Simulation summary

Pb21RhV6O28(PO4)7 in R3
functional: r²SCAN+rVV10
density: 7.54 g/cm³
energy above competing phases: 43 meV/atom
cohesive energy: 5.11 eV/atom

manganese cobalt boride Mn3Co20B6 in Fm-3m
functional: r²SCAN
density: 8.21 g/cm³
energy above competing phases: 45 meV/atom
cohesive energy: 4.98 eV/atom
states at Fermi level: 0.72 per eV per atom